Calculated properties

According to r2SCAN meta-GGA, Zr6FeTe2 (P-62m) (remark: the magnetic order is undecided) has a magnetization M of 0.15 μB/atom.

According to HSE06 hybrid DFT, ZrWO5 (C2/c) has a magnetization M of 0.00 μB/atom.